Calculated properties

When β-Si3N4(0001) bearing 6.0 OH and 6.0 NH per nm², following the adsorption of 0.7 HF per nm² (A = 1.50 nm² per surface cell) is calculated with r2SCAN+rVV10 (remark: from a provisional projection; the starting surface has a lower form), the mean F-Si ICOHP for added F bonded to 1 Si is -8.75 eV and the ⟨ICOBI⟩(F–Si), added F, CN_Si = 1 is 0.64.